hexagonal Ni6InSn (space group P-6m2, no. 187), B_i^× defect, 24-site supercell, all Δμ = 0 relative to the elemental phases
functional: DFT (r2SCAN)
defect formation energy: -0.65 eV

triclinic Sc2GeTe4 (001) (space group P-1, no. 2), film thickness 12.8 Å
functional: hybrid DFT (HSE06)
remark: doubtful: it includes the strain energy of another functional's geometry
surface energy: 0.85 J/m²